{"formula": "KAlSiO4", "sg": "P31c", "xc": "r²SCAN+rVV10", "magnetization M [μB/atom]": 0.0}
{"formula": "Mo₂PdAl₂B₂", "sg": "#65", "xc": "PBEsol, quasi-harmonic to first order", "α_L (directional mean, 300 K, PBEsol) [ppm/K]": 8.3, "average linear thermal expansion coefficient from 300 to 1000 K calculated with PBEsol [ppm/K]": 9.4, "thermodynamic Gruneisen parameter γ_th from PBEsol at room temperature": 1.89, "PBEsol thermal pressure coefficient at room temperature [MPa/K]": 5.35}